Simulation summary

optB86b-vdW on r2SCAN geometries gives the point defect Na_Hf in hafnium diboride in P6/mmm (remark: not checked against measurements; may not be converged with the cell's size) a Na impurity formation energy, referenced to bulk Na and bulk Hf of 3.96 eV.
DFT-r2SCAN gives He bound to the N vacancy in zirconium nitride in Fm-3m (He next to 3 Zr and 3 N, including the vacancy's formation, He taken from He gas, removed N referred to the pure element) (remark: not checked against measurements) a solution energy without ZPE correction of 6.61 eV and a heat of solution with zero-point correction of 6.71 eV.
PBEsol on r2SCAN geometries gives the point defect Ni_Al in IrAl intermetallic in Pm-3m (remark: not checked against measurements; may not be converged with the cell's size) a Ni impurity formation energy, referenced to bulk Ni and bulk Al of 1.45 eV.
rev-vdW-DF2 on r2SCAN+rVV10 geometries predicts that one H2 molecule in amorphous SnO2 (at one cell's lowest site, centred 2.7 Å from the nearest atom of the undisturbed glass, closest contact H to O 2.45 Å) (remark: not checked against measurements; a learned potential made the glass; for the intact gas, which may also react with the glass) has a ΔE_sol (free gas → dissolved state, negative if exothermic) of -0.12 eV.